First-principles data

r2SCAN+U gives SrCaCuP2O8 in No. 2 a thermal-conductivity-weighted median phonon mean free path Λ_50 at 300 K (Boltzmann transport, r2SCAN with Hubbard U) of 20.4 nm and a four-phonon contribution to the total scattering rate of heat-carrying phonons at 300 K (BTE, r2SCAN+U) of 8.0 %. DFT-r2SCAN predicts that Cu2FeSnSe4 in I-42m has an atomic volume of 23.0 Å³/atom. DFT-r2SCAN predicts that Mg3SrGeN4 in No. 8 has a bulk modulus K of 115 GPa. DFT-r2SCAN gives Ca6Al2O in C2/m a width of the spectral range with hyperbolic behavior of 0.27 eV, a CIELAB chroma of 4, a L* colour parameter of 79, a CIELAB a* of 2, a yellowness (b*) of 4 and a minimum ħω_p over polarizations of 1.64 eV. Boltzmann equation in r2SCAN+rVV10 gives Al2Sr3As4 in No. 15 a fraction of the phonon thermal conductivity carried by interband tunneling at 300 K (r2SCAN BTE) of 8.53 %, a κ_L,max/κ_L,min at 300 K (r2SCAN, BTE) of 1.34, a minimum over directions of the lattice thermal conductivity κ_l at 300 K from r2SCAN Boltzmann transport of 1.66 W/mK, a r2SCAN Boltzmann-equation mean phonon linewidth relative to frequency at 300 K of 1.31 % and an isotropic average of the lattice thermal conductivity tensor at 300 K (Boltzmann transport, r2SCAN meta-GGA) of 2.04 W/mK. HSE06, with r2SCAN's spin-orbit correction gives Ce3GeO8 in I-42m a theoretical bandgap of the photodiode absorber of 3.25 eV. DFT-r2SCAN gives the (332) surface of Fe8Si in I4/mmm an E_surf of 2.32 J/m2. DFT-r2SCAN predicts that WRh6Sn in P4/mmm has a mass per unit volume of 13.09 g/cc, a decomposition energy (negative if stable) of -39 meV atom⁻¹, an atomisation energy per atom of 5.81 eV per atom and a DOS at the Fermi level of 0.56 per eV per atom.